We ran r2SCAN on r2SCAN+rVV10 geometries on a surface Ru atom (bonded to 9 Ru, and to N of the adsorbate; 0.1 Å above the adsorbate-free surface's top heavy atom; one of 4 alike) beside reacted Sn(NMe2)4 (split into C6H18N3Sn (on Ru) and C2H6N (on Ru)) on bare Ru(0001) (coverage 0.99 per nm²) (remark: other products may be lower) and found that its Bader atomic charge q(Ru) in the electronic ground state is 0.09 e, its Bader atomic charge q(Ru) in the core-hole final state, hole charge counted is -0.19 e and its initial-state ΔBE(Ru 3d5/2) range across like atoms (max − min) is 0.06 eV.